First-principles data

According to DFT (r2SCAN), Sr2RuRhSi2 (space group #115) (remark: doubtful: it relaxed to a cell whose proportions differ from the given one's by over 8%) has a bulk modulus of 36 GPa.
At the SevenNet-l3i5+D3(BJ) (machine-learned potential) level, ordered Al2S2Te0.5Se0.5 (space group #8) shows a bulk modulus of 32 GPa.